rev-vdW-DF2 run on Al(CH3CH(CH2)CH3)2(N(CH3)2) adsorbed on Al-terminated γ-TiAl(110) finished: C–N bond distance in the adsorbate = 1.48 Å
rev-vdW-DF2 run on Al(N(CH₃)₂)(C₂H₅) adsorbed on Al/Sc-terminated Al₃Sc(111) finished: C–N bond distance in the adsorbate = 1.48 Å
rev-vdW-DF2 run on SiCl₃N(CH₃)₂ on Si-terminated NiSi₂(111) finished: C–N bond distance in the adsorbate = 1.47 Å, N–Si bond distance in the adsorbate = 1.72 Å, max. Si-Cl bond length (adsorbate) = 2.06 Å
rev-vdW-DF2 run on SiCl₃N(CH₃)₂ on Si-terminated TaSi₂(101̄2) finished: C–N bond distance in the adsorbate = 1.48 Å, N–Si bond distance in the adsorbate = 1.75 Å, max. Si-Cl bond length (adsorbate) = 2.05 Å
rev-vdW-DF2 run on CH₃CN on Si-terminated CoSi₂(111) finished: C–N bond distance in the adsorbate = 1.31 Å
rev-vdW-DF2 run on Al(dmap)(CH3)2 adsorbed on Ni(111), dmap: 1-dimethylamino-2-propoxide finished: C–N bond distance in the adsorbate = 1.48 Å
rev-vdW-DF2 run on CH₃CN adsorbate on the Al/Co-terminated CoAl(110) facet finished: C–N bond distance in the adsorbate = 1.31 Å
rev-vdW-DF2 run on CH₂C(C)N adsorbate on the Si termination of hexagonal MoSi₂(101̄1) finished: C–N bond distance in the adsorbate = 1.36 Å